With HSE06, we obtain for Ba$_{3}$GeS$_{4}$O (R3m) (remark: without LO-TO splitting) a highest optical phonon frequency at Γ of 688 1/cm.
With HSE06+D3(BJ), we obtain for InAlSe3 (C2/m) (at 3 GPa) a lowest q = 0 optical phonon frequency ν$_{opt}$ (minus sign if imaginary) of 42.26 1/cm.
Calculations on GaAl$_{3}$N$_{3}$P (P3m1) with rVV10 (remark: doubtful: the cell is unstable against strain in DFT) yield a C11 of 222.2 GPa, a C12 of 85.19 GPa, a C13 of 17.75 GPa, a C33 of 76.54 GPa and a C44 of -32.19 GPa.
Calculations on NaZnAs (P6$_{3}$/mmc) with MS2 yield a volume per atom of 21.4 A^3/atom.
With PBEsol, we obtain for TaRh$_{4}$Al$_{5}$ (P4/mmm) a lowest q = 0 optical phonon frequency ν$_{opt}$ (minus sign if imaginary) of 71.54 1/cm, a basal-plane resistivity due to electron-phonon scattering at 300 K of 12.06 μΩ·cm, a ρ$_{ph}$(300 K) along c of 17.65 μΩ·cm, an electron-phonon coupling parameter of 0.194 and an electron mean free path at 300 K of 19.75 nm.
Calculations on PdInSn (Cmmm) with PET-MAD-S 1.6 (machine-learned potential) yield a bulk modulus K of 69 GPa.
With mBEEF, we obtain for AuIn$_{4}$AlTe$_{8}$ (P-42m) an electron band mass of 0.12 mₑ.
Calculations on TaAu2 (P6/mmm) with sX-LDA yield a density of states within about 0.2 eV of the Fermi energy of 0.216 states/eV per atom and a ⟨v$_{F}$⟩ of 8.264 10⁵ m/s.